Computed values

formula  symmetry  case  theory  remark  result
Sc6Hf4C8Bi  P2/m, monoclinic  -  r2SCAN  -  volume 15 Å³ per atom
manganese platinum antimonide (Mn5Pt5Sb4)  I-4, tetragonal  -  r2SCAN  -  formation energy -0.4 eV per atom
(0001)-oriented Al8Si3C9 surface  R-3, rhombohedral  -  r2SCAN  -  ionization potential 4.2 eV
Li3B13N14  Pm, monoclinic  -  r2SCAN+rVV10  -  computed band gap 0.4 eV
Mo3W3Ga4Cs6Te14  Cm, monoclinic  -  r2SCAN+rVV10  -  volume 35 Å³ per atom
Ga2SrB2O7  Cmcm, orthorhombic  -  r2SCAN  -  formation energy -2.6 eV per atom
As2Se3  Pna21, orthorhombic  -  r2SCAN+D4  -  net magnetic moment 0.0 μB per atom
scandium arsenide (Sc2As)  Ccce, orthorhombic  -  r2SCAN  -  density 4.37 g/cm³; energy above competing phases 124 meV/atom; cohesive energy 4.62 eV/atom; states at Fermi level 0.62 per eV per atom
magnesium zinc platinum oxide (Mg3Zn5Pt4O16)  P2/m, monoclinic  (001) slab  r2SCAN  -  surface energy 1.5 J/m²
Ba2BS6  P21/c, monoclinic  -  HSE06  -  computed band gap 3.2 eV
strontium chromium nitride (Sr5Cr2N6)  C2/c, monoclinic  -  r2SCAN  -  density 4.70 g/cm³; energy above competing phases 67 meV/atom; cohesive energy 4.40 eV/atom
Ag7Au11In2 intermetallic  P-3m1, trigonal  -  r2SCAN  -  formation energy -0.1 eV per atom
LiMgAl4V6O16  R-3m  -  r2SCAN  -  volume 10 Å³ per atom
zirconium indium boride (ZrInB)  R-3m, rhombohedral  -  r2SCAN  -  computed band gap 0.0 eV
rubidium tantalum oxide (Rb3Ta5O14)  P-62m, hexagonal  -  HSE06  -  computed least direct gap 4.58 eV; computed band gap with spin-orbit coupling 3.75 eV
(001)-oriented La5SiTe4 surface  I4/m, tetragonal  -  r2SCAN  -  adsorption energy of whole NH3 in r2SCAN -0.85 eV
La2Pd6B  R-3m  (20-25) surface  r2SCAN  -  surface energy 1.3 J/m²
Sc7MoBr12  R-3  -  HSE06  -  computed band gap 0.4 eV
half-Heusler SnPtHf  -  -  r2SCAN  -  density 12.80 g/cm³; energy above competing phases -231 meV/atom; cohesive energy 6.19 eV/atom
In5LiSe4S4  P-42m, tetragonal  -  HSE06 with spin-orbit coupling  -  excess of the least direct gap over the band gap by HSE06 with spin-orbit coupling 0.00 eV; narrowing of HSE06's band gap by spin-orbit coupling 0.08 eV
ZrTiB4  P6/mmm  -  r2SCAN  -  mean surface energy of the equilibrium shape 3.19 J/m²; flatness of the equilibrium shape 1.03; elongation of the equilibrium shape 1; sphericity of the equilibrium shape 0.94; formation energy of a 5 nm particle -0.831 eV per atom
Na4B2O5  C2/c  -  r2SCAN  -  net magnetic moment 0.0 μB per atom
GeO5Se  C2/c, monoclinic  -  HSE06  -  computed band gap 4.0 eV
zinc indium chloride (Zn2InCl5)  Fd-3m, cubic  (110) slab  r2SCAN+rVV10  perhaps lowered by a distortion  surface energy 0.2 J/m²
tantalum molybdenum carbide (Ta2MoC3)  I4/mmm, tetragonal  -  r2SCAN  -  volume 11 Å³ per atom
lithium magnesium rhodium silicide (LiMgRhSi)  F-43m, cubic  -  HSE06  -  computed band gap 0.0 eV
BaTaSe3  P63/mmc  -  r2SCAN  -  volume 27 Å³ per atom
lanthanum silicide (La2Si)  P-62m, hexagonal  -  r2SCAN  -  bulk modulus 42 GPa
RbC6  P6/mmm  -  r2SCAN  -  volume 13 Å³ per atom
full-Heusler MnPd2Ge  -  -  r2SCAN  -  density 9.53 g/cm³; energy above competing phases 63 meV/atom; cohesive energy 4.25 eV/atom; states at Fermi level 0.41 per eV per atom
Bi2YO4I  P4/mmm, tetragonal  -  r2SCAN  -  electronic permittivity by r2SCAN 5.99
nickel palladium selenide (Ni3PdSe2)  Pmma, orthorhombic  -  r2SCAN  -  volume 14 Å³ per atom